optB86b-vdW on r²SCAN geometries gives a titanium substitutional on niobium (Ti_Nb) in niobium trialuminide (space group I4/mmm) (remark: not checked against measurements) a solution energy (against bulk Ti and bulk Nb) of 0.12 eV.